Simulation summary

When an O atom (neighbours Ga at 1.83 Å (which has 4 O), Zn at 1.90 Å (4 O), In at 2.17 Å (5 O)) in non-crystalline InGaZnO₄ (undefected host, quenched structure no. 4) is calculated with HSE06 ΔSCF on r2SCAN geometries (remark: not checked against measurements; a learned potential made the glass), the core-level O 1s binding-energy shift (relative to its element's mean in the defect-free film) is 0.21 eV.